Calculated properties

| Crystal | Symmetry | Case | Method | Remark | Result |
|---|---|---|---|---|---|
| AuNiSb | F-43m | - | r2SCAN+rVV10 | - | formation energy from the elements -0.06 eV per atom |
| SrLaIr | P3m1, No. 156 | neutral Ir vacancy, supercell of 27 atoms | GAM | - | density of electronic states g(E) within roughly 0.4 eV on either side of the Fermi level 0.721 states/eV per atom |
| Mg3Au | P31m | Ni substituting for Au, 1 in 18 | optB88-vdW | doubtful: it includes the strain energy of another functional's geometry | substitutional energy 1.25 eV |
| NiCu5 | P-3m1, No. 164 | - | r2SCAN+rVV10 | - | magnetization M 0.06 Bohr magnetons per atom |
| Ca4In2Ga2P3N | I4mm, No. 107 | - | DFT-r2SCAN | - | calculated energy gap 0.00 eV |
| Ta15ScNb14C15 | P31m | - | DFT-PBEsol | - | density of electronic states g(E) within roughly 0.4 eV on either side of the Fermi level 0.444 states/eV per atom |
| Ta5BGe3 | P6_3/mcm, No. 193 | neutral Ge vacancy, 36-atom cell, μ_i = μ_i(pure element) | BEEF-vdW | doubtful: it includes the strain energy of another functional's geometry | energy of formation 2.15 eV |
| La2AlSi | Pmc21 | neutral Al vacancy, 32-atom cell, from the pure elements | DFT-HSE06 | doubtful: it includes the strain energy of another functional's geometry | energy of formation 1.88 eV |
| Ti5WMn4 | P4/mmm, No. 123 | - | DFT-r2SCAN | - | average volume per atom 13.6 Å³/atom |
| RbSe | P31m, No. 157 | Se-site Te (site 2 of 2), 1 of 18 replaced | DFT-r2SCAN | - | length of lattice vector a 9.383 angstrom; lattice parameter c 6.279 angstrom; ⟨d_NN⟩ at the dopant site 2.604 angstrom; ΔV/V (per-atom volumes) 1.250 % |
| MgZnGa4O8 | C2/m, No. 12 | Ga-site Si (4-fold site), 1 of 8 replaced | DFT-r2SCAN | - | substitutional energy 0.08 eV |
| Mo2Ru3Ni3 | P-6m2, No. 187 | Ru-site Ag, 1 of 9 replaced | DFT-PBEsol | - | substitutional energy 1.38 eV |
| GaAlPAs | P3m1, No. 156 | (11-20)-oriented surface, 5.9 Å slab | MS2 | - | calculated energy gap 1.17 eV |
| In7GeN6As2 | P1, No. 1 | middle impurity pair | DFT-PBEsol | doubtful | density of electronic states g(E) within roughly 0.4 eV on either side of the Fermi level 0.147 states/eV per atom; defect pairing energy (negative when pairing is favourable) -0.020 eV |
| Nb4Mo | I4/m, No. 87 | - | DFT-HSE06 | doubtful: it includes the strain energy of another functional's geometry | formation energy from the elements -0.06 eV per atom |
| Pd9Cu2Bi | P4/mmm | Pt substituting for Pd (site 2 of 4), 1 in 18 | r2SCAN+rVV10 | doubtful: it includes the strain energy of another functional's geometry | substitutional energy -0.09 eV |